- AuCu2I3 (P3m1), neutral Cu vacancy (site 2 of 4), 36-atom cell: LDA (remark: doubtful) total spin magnetic moment of the cell 0.427 μ_B, max. atomic spin moment ms 0.046 μ_B
- CaCu5-type lanthanum pentanickel, neutral La vacancy, 36-atom cell: PBEsol (remark: doubtful) total spin magnetic moment of the cell 9.975 μ_B
- MgZn2O3 (P3m1), Cu substituting for Zn (site 1 of 2), 1 in 8: r2SCAN total spin magnetic moment of the cell 1 μ_B, max. atomic spin moment ms 0.616 μ_B
- Ge3Si11 (R3m), neutral Ge vacancy (next to 3 Ge and 1 Si), 42-atom cell: PBE total spin magnetic moment of the cell 0.002 μ_B, max. atomic spin moment ms 0.001 μ_B
- W2MoCrN4 (P-3m1), Ni dopant on a Cr site, 1 in 4: HSE06 total spin magnetic moment of the cell 10.08 μ_B, max. atomic spin moment ms 2.481 μ_B
- InAl2P2As (P3m1), neutral Al vacancy (next to 1 As and 3 P), 24-atom cell: r2SCAN (remark: doubtful: the moment doesn't fit the electron count, so bands are partly filled on this k-mesh) total spin magnetic moment of the cell 1.218 μ_B, max. atomic spin moment ms 0.222 μ_B
- PbAl2SnO6 (R3), P dopant on an O site (site 1 of 2), 8.33% P: PBEsol total spin magnetic moment of the cell 1 μ_B, max. atomic spin moment ms 0.235 μ_B
- ordered Pb2ZnSe0.5Te2.5 (Pm), P dopant on a Te site (site 4 of 5), 20% P: LDA (remark: doubtful) total spin magnetic moment of the cell 0.000 μ_B, max. atomic spin moment ms 0.000 μ_B
- Cd2ZnS3 (P3m1), Mn dopant on a Zn site, 1 in 4: LDA total spin magnetic moment of the cell 5 μ_B, max. atomic spin moment ms 4.561 μ_B
- C15b ZrNi5, Au dopant on a Ni site (16-fold site), 1 in 20: RPBE total spin magnetic moment of the cell 1.467 μ_B, max. atomic spin moment ms 0.223 μ_B
- rhombohedral graphite (carbon) (R-3m), neutral lattice vacancy, under -0.75% of biaxial strain in the (0001) plane, 32-atom cell: r2SCAN (remark: doubtful: the moment doesn't fit the electron count, so bands are partly filled on this k-mesh) total spin magnetic moment of the cell 0.914 μ_B, max. atomic spin moment ms 0.172 μ_B
- rock-salt sodium chloride, Se dopant on a Cl site, 1 in 16: PBE+D3 total spin magnetic moment of the cell 1 μ_B, max. atomic spin moment ms 0.779 μ_B